| crystal | system | theory | remark | Zn 1s XPS binding energy shift (initial-state approximation) referenced to the mean of all Zn sites in the defect-free film [eV] | initial-state chemical shift of the Zn 1s XPS binding energy from the same atom's defect-free value [eV] |
|---|---|---|---|---|---|
| amorphous multicomponent oxide with In, Ga and Zn cations in a mole ratio of 2:1:1 | Zn atom (bonded to 4 O; 3.50 Å from the defect) at an O vacancy (charge +2; the missing O was bonded to 2 In, 1 Ga and 1 Zn; nearest metals Zn at 2.2 Å, Ga at 2.4 Å, In at 2.4 Å, In at 2.6 Å and Zn at 3.5 Å) | r2SCAN | not checked against measurements; a learned potential made the glass; without the cell's charged background, about 0.2 eV higher per unit of positive charge; with the core hole its sign may differ | 0.09 | 0.27 |
| amorphous multicomponent oxide with In, Ga and Zn cations in a mole ratio of 5:1:6 | Zn atom (bonded to 4 O; 3.18 Å from the defect) at an O vacancy holding two H (charge +2; as one H on metal and a hydroxyl; the missing O was bonded to 3 In; nearest metals In at 2.0 Å, In at 2.3 Å, In at 2.6 Å, In at 2.9 Å and In at 3.3 Å) | r2SCAN | not checked against measurements; a learned potential made the glass; without the cell's charged background, about 0.2 eV higher per unit of positive charge; with the core hole its sign may differ | -0.50 | 0.04 |